Calculated properties

crystal	method	remark	log10 of the high-pressure-limit rate constant (cm³ molecule⁻¹ s⁻¹) at 100 °C	log10 of the high-pressure-limit rate constant (cm³ molecule⁻¹ s⁻¹) at 200 °C	log10 of the high-pressure-limit rate constant (cm³ molecule⁻¹ s⁻¹) at 300 °C	log10 of the high-pressure-limit rate constant (cm³ molecule⁻¹ s⁻¹) at 400 °C
Nb(CH3)3Cl2 + Si2H6 → Nb(SiH3)(CH3)3Cl + SiH3Cl (silylation, gas phase)	transition-state theory with Eckart tunneling on r2SCAN-D4//ωB97X-D3(BJ)	not checked against measurements	-40.5	-35.2	-31.7	-29.2